First-principles data

According to r²SCAN, ZnAg3Zr4Bi4 (space group I4mm) (remark: without LO-TO splitting) has a highest zone-center phonon of 203 cm⁻¹.

At the r²SCAN level, orthorhombic LuMoN₃ (space group Cmcm, No. 63) (in the unit cell of BiMoN₃) (remark: without LO-TO splitting) shows a highest zone-center phonon of 881 cm⁻¹.

At the r²SCAN+D3(BJ) level, rhombohedral MgTaI₄ (space group R3̄m, No. 166) (remark: without LO-TO splitting) shows a highest zone-center phonon of 312 cm⁻¹.

According to r²SCAN, tetragonal NbNi₄ (space group I4/m, No. 87) (remark: without LO-TO splitting) has a highest zone-center phonon of 244 cm⁻¹.

At the SevenNet-0 (machine-learned potential) level, tetragonal TiNiIrSn (space group I4̄m2, No. 119) (remark: without LO-TO splitting) shows a highest zone-center phonon of 188 cm⁻¹.

At the r²SCAN level, monoclinic KZrSbO₅ (space group C2/c, No. 15) (in the unit cell of KZrPO₅) (remark: without LO-TO splitting) shows a highest zone-center phonon of 916 cm⁻¹.

According to HSE, rhombohedral Lu₂FeZnO₆ (space group R3̄, No. 148) (remark: without LO-TO splitting) has a highest zone-center phonon of 709 cm⁻¹.

At the HSE level, InFeB2O6 (space group R-3) (+2% uniaxial strain along [11-20]) (remark: not the ground state; without LO-TO splitting) shows a highest zone-center phonon of 1249 cm⁻¹.

According to GGA-PBEsol, trigonal Zr₄TiNbN₆ (space group P3m1, No. 156) (remark: without LO-TO splitting) has a highest zone-center phonon of 543 cm⁻¹.

According to r²SCAN, rhombohedral Li₂TlPBr₆ (space group R3̄, No. 148) (remark: without LO-TO splitting) has a highest zone-center phonon of 327 cm⁻¹.

According to PET-OMat-S (machine-learned potential), trigonal Ga₅AlP₄As₂ (space group P3m1, No. 156) (uniaxial [112̄0] strain of -1%) (remark: without LO-TO splitting) has a highest zone-center phonon of 430 cm⁻¹.

At the r²SCAN level, Ga2GeS (space group I-42d) (remark: without LO-TO splitting) shows a highest zone-center phonon of 299 cm⁻¹.